DFT results

crystal, symmetry, case, functional, remark, result
adsorbate-free Ta(110), -, "surface Ta atom (bonded to H and 10 Ta, and to O of the adsorbate; level with the adsorbate-free surface's top heavy atom) beside reacted MeOH (split into CH3O (on Ta) and H (on Ta)), θ = 0.81 nm⁻²", r2SCAN ΔSCF on r2SCAN+rVV10 geometries, other products may be lower, "core-level Ta 4f7/2 binding energy (from the Fermi level, calibrated to one measured line) 22.23 eV; core-level Ta 4f7/2 binding-energy shift (relative to the substrate's own line) 0.67 eV; initial-state part of the Ta 4f7/2 shift (relative to the substrate's own line) 0.74 eV; final-state (screening) part of the Ta 4f7/2 shift (relative to the substrate's own line) -0.07 eV"
dissociation of rearranged Ge(O)H⁺ into GeH and O⁺ in the gas phase, -, -, ωB97M-V//ωB97X-D3(BJ), not checked against measurements, dissociation energy at 0 K 12.80 eV
gaseous Si(iPr)3⁺, -, "singlet, cation of: triisopropylsilicon", ωB97X-D3(BJ), -, shortest Si-C distance (center to ligand) 1.813 Å; longest Si-C distance (center to ligand) 1.844 Å; smallest C-Si-C angle 119 degrees; largest C-Si-C angle 121 degrees
gas-phase reaction Fe(vtms)(CO)4 → Fe(CO)4 + SiMe3(vinyl), -, vtms: vinyltrimethylsilane, a collision-limit estimate on CCSD(T)//PBE0-D3(BJ), not checked against measurements; a ground state's spin is unsure; a large T1 diagnostic, log10 of an upper bound on the high-pressure rate constant in s⁻¹ (200 °C) 2.7; log10 of an upper bound on the high-pressure rate constant in s⁻¹ (300 °C) 5.9; log10 of an upper bound on the high-pressure rate constant in s⁻¹ (400 °C) 8.2
Pt13In9, C2/m, "r2SCAN structure, axes b < c < a", r2SCAN + SOC + Boltzmann transport with a constant mean free path, the same calculation in r2SCAN missed its lab check; the mean Hall coefficient's sign depends on the scattering that is assumed, ordinary weak-field Hall coefficient at 295 K (negative if electron-like) (averaged over directions) -1.40 ×10⁻¹⁰ m³/C
an O vacancy near the interface of amorphous SiO2 on amorphous InGaZnO4, -, "3.0 Å into the amorphous SiO2 from interface 2, at a site bonded to 2 Si, Fermi level at the VBM of amorphous InGaZnO4, against O2 molecules", HSE06, one site in one model; not checked against measurements, formation energy (charge +1) 3.38 eV; formation energy (charge 0) 5.85 eV
the reaction Ta(CH3)* → Ta(CH2)* + H* on Al-terminated Al3Ta(110), -, -, optB88-vdW//rev-vdW-DF2, "the same calculation in rev-vdW-DF2 missed its lab check; the barrier may be too low, as DFT didn't follow the whole path", activation barrier from the adsorbed reactant 0.72 eV
the reaction Mo(CH2CHCH2)Cp(CO)2* → Mo(CH2CHCH2)Cp(CO)* + CO* on Mo(110) precovered with 1.7 CH2CHCH2 per nm², -, 1.75 nm² cell, rev-vdW-DF2, -, Mo-C distance in the transition state (breaking bond) 2.76 Å; magnitude of the transition state's imaginary frequency (rigid slab) 53 cm-1; net Bader charge on the adsorbate in the transition state -2.86 e; zero-point correction to the forward barrier -0.01 eV